NbTaHfC3 [P3m1], Sc-for-Ta substitution, 1 in every 4 substituted by DFT (PBEsol) → near-Fermi-level density of states (DOS, window half-width ≈ 0.4 eV) 0.261 states/eV per atom
NbSb2O7F [Cmmm] by DFT (PBEsol) (remark: doubtful) → near-Fermi-level density of states (DOS, window half-width ≈ 0.4 eV) 0.058 states/eV per atom
AlAgTe2 [R-3m], neutral Te antisite on the Ag site, 28-atom host supercell by RPBE → near-Fermi-level density of states (DOS, window half-width ≈ 0.4 eV) 0.302 states/eV per atom
Pb4Au [Ccce] by WC → near-Fermi-level density of states (DOS, window half-width ≈ 0.4 eV) 0.479 states/eV per atom
hexagonal close-packed Al, In on a lattice site, 1 in every 48 substituted by PBE+D3(BJ) (remark: doubtful) → near-Fermi-level density of states (DOS, window half-width ≈ 0.4 eV) 0.379 states/eV per atom
NbMoAl6 [P4/mmm], Ge substituting for Al (next to 8 Al and 4 Mo), 1 in 24 by PW91 → near-Fermi-level density of states (DOS, window half-width ≈ 0.4 eV) 0.385 states/eV per atom
Ir3RhO8 [Cmmm], neutral Rh antisite on the Ir site (site 1 of 2), 24-atom host supercell by DFT-LDA → near-Fermi-level density of states (DOS, window half-width ≈ 0.4 eV) 0.474 states/eV per atom
ZrTi5 [P-6m2] by AM05 → near-Fermi-level density of states (DOS, window half-width ≈ 0.4 eV) 1.215 states/eV per atom
epsilon-Fe3N, neutral interstitial C atom, 24-atom host supercell by DFT (PBE) → near-Fermi-level density of states (DOS, window half-width ≈ 0.4 eV) 0.911 states/eV per atom, spin polarization ratio near the Fermi energy -46.69 %, cell spin magnetic moment 33.06 μ_B, largest on-site spin moment 2.149 μ_B
Ni5Pt3Si8 [Pm], neutral Ni vacancy (site 4 of 5), 32-atom host supercell by r2SCAN meta-GGA → near-Fermi-level density of states (DOS, window half-width ≈ 0.4 eV) 0.283 states/eV per atom
Cu2Pt2Te3S [I4/mmm] by r2SCAN meta-GGA → near-Fermi-level density of states (DOS, window half-width ≈ 0.4 eV) 0.505 states/eV per atom
TiMo3S4Te4 [P3m1], neutral Mo vacancy (next to 3 S and 3 Te), 36-atom cell by PBE+D3(BJ) → near-Fermi-level density of states (DOS, window half-width ≈ 0.4 eV) 0.551 states/eV per atom